Simulation summary

RbLaHgS3 in Cmcm, no. 63 was studied in r²SCAN+rVV10, where its b-axis hole effective mass equals 0.99 m_e, its hole mass along the a-axis equals 2.8 m_e and its effective hole mass along the crystallographic c axis equals 3.2 m_e.
Cs2LiWF6 in Pmmn, no. 59 was studied in r²SCAN+U, where its b-axis hole effective mass equals 11 m_e, its hole mass along the a-axis equals 22 m_e and its effective hole mass along the crystallographic c axis equals 25 m_e.
CsBa2Co2F11 in I-4m2, no. 119 was studied in r²SCAN+U, where its basal-plane hole effective mass equals 13 m_e.
Within r²SCAN+rVV10, Rb3HBrCl in P21/m is found to have a b-axis hole effective mass of 3.3 m_e and a hole effective mass at 11 degrees from the direction perpendicular to the ab plane of 34 m_e.
RbCa2GaO4 in Cmcm, no. 63 was studied in r2SCAN, where its hole mass along the a-axis equals 1.2 m_e and its effective hole mass along the crystallographic c axis equals 49 m_e.
Within r²SCAN+rVV10, C22H22N2O6 in P-1, no. 2 is found to have a hole effective mass at 10° from [110] of 2.8 m_e and a hole effective mass at 15° from [1−10] of 4.3 m_e.
RbH2PO4·H2O in P2_1/c, no. 14 was studied in r2SCAN, where its hole effective mass at 15° from [10−1] equals 28 m_e.
Within r2SCAN, melilite-type Y2Be2SiO7 is found to have a basal-plane hole effective mass of 7.4 m_e and an effective hole mass along the crystallographic c axis of 6.1 m_e.
C10H14N4O4S in Fdd2, no. 43 was studied in r²SCAN+rVV10, where its b-axis hole effective mass equals 5.1 m_e, its effective hole mass along the crystallographic c axis equals 8.8 m_e and its hole mass along the a-axis equals 19 m_e.
Within r²SCAN+rVV10, Na3BiO(OH)4·2H2O in P-1, no. 2 is found to have a hole effective mass at 2° from the a axis of 4.9 m_e, a m_h* (3° from b*) of 26 m_e and a hole effective mass perpendicular to the ab plane of 46 m_e.
CsK2OI in P4/mmm, no. 123 was studied in r²SCAN+rVV10, where its basal-plane hole effective mass equals 22 m_e and its effective hole mass along the crystallographic c axis equals 0.36 m_e.
Within r²SCAN+rVV10, GdI2Br in C2/m, no. 12 is found to have a hole effective mass at 2° from [101] of 0.61 m_e, a b-axis hole effective mass of 2.2 m_e and a hole effective mass at 4° from [10−1] of 2.5 m_e.